monoclinic ZrO2 (P21/c), Tc on Zr's site, charge -1, spin 1, about C1 symmetry, nucleus: Zr with 7 O at 2.06 to 2.28 Å, 3.34 Å from the atom with the most spin | r2SCAN on HSE06 geometries (remark: hardly checked against measurements for such a metal; the isotropic part lacks core polarization; in a test radical the isotropic part was over 25% off the all-electron value) | anisotropic component (A∥ − A_iso)/2 of the ⁹¹Zr hyperfine tensor -0.48 MHz